Calculated properties

formula	space group	functional	result
Rb2Hg3Se4	#72	r2SCAN+rVV10	density 6.64 g/cm^3; E_compound − E_competing phases -44 meV atom⁻¹; cohesive energy (E_coh) 2.35 eV per atom
CsAgSe2	#129	the learned potential PET-MAD, at its own relaxed structure and not DFT's	mean atomic volume of the MLFF-optimized structure 29.82 Å³/atom; MLIP formation energy (MLIP-relaxed structures) -0.606 eV per atom; MLIP energy above competing phases (MLIP-relaxed structures) 94 meV atom⁻¹
4H-BaSrMn2O6	-	r2SCAN+U	V/N 12 Å³/atom
Pb3(CO3)2F2	#5	r2SCAN, of the electrons alone, at long wavelengths	refractive index 1.986; birefringence magnitude 0.223
Li3Ni2Sc3O8	#22	r2SCAN+U	density 4.26 g/cm^3; E_compound − E_competing phases 27 meV atom⁻¹
GdCo2Be2	#139	r²SCAN	incompressibility 103 GPa
LuMnPO	#129	r²SCAN	E_form -2.1 eV per atom
(H3O)V4O10	#7	r2SCAN+U	V/N 13 Å³/atom
Li2Co(SO4)F2	#2	r²SCAN	density 3.41 g/cm^3; E_compound − E_competing phases 19 meV atom⁻¹; cohesive energy (E_coh) 4.49 eV per atom
BaCu8P4	#87	r²SCAN	magnetic moment per atom 0.0 Bohr magnetons per atom
Gd2Ir11B7	#6	r²SCAN	V/N 13 Å³/atom
KBeP	#187	r²SCAN	E_form -0.6 eV per atom